We ran PET-OMAD-S (machine-learned potential) on the Sn_{Al} defect in orthorhombic AlAs₄Ga₃ (space group #23) (1-in-4 doping, with +0.5% equibiaxial strain parallel to (100)) and found that its substitution energy E_sub is 0.86 eV.

When the As_{O} defect in tetragonal lanthanum oxychloride (space group #129) (1 out of 8) is calculated with PBE, the substitution energy E_sub is 8.63 eV.